{"compound": "intermetallic LaPdPt", "space_group": "Cmcm, No. 63", "method": "r2SCAN", "interband ε2 (3 eV)": 14, "interband ε2 (5 eV)": 8.9}
{"compound": "C₁₁H₁₈N₄O₅SZn", "space_group": "P-1, No. 2", "method": "r²SCAN+rVV10", "energy of formation [eV/atom]": -0.40}
{"compound": "NbPd4Au3", "space_group": "I4/mmm", "method": "r2SCAN", "width of hyperbolic range [eV]": 0.00, "mean interband ε2 from 800 to 2500 nm": 37}
{"compound": "Ti₃Ir₃Ge₂Si", "space_group": "P-62m, No. 189", "method": "r2SCAN", "unscreened plasma energy of free electrons [eV]": 2.43, "least unscreened plasma energy over polarisations [eV]": 1.75, "lowest plasmon [eV]": 21.54, "sunlight absorbed by an opaque piece [%]": 48, "daylight through a 10 nm film [%]": 20, "width of hyperbolic range [eV]": 0.00}